Calculations on HfO2 (Pca2₁) ((111)-oriented film, ε = -2% (biaxial), monodomain, x1 along the long cell axis, x3 along P referenced to fluorite) with r2SCAN+rVV10 (remark: not checked against measurements) yield a piezoelectric constant d33,f of a clamped film (along its normal) of -2.49 pm/V.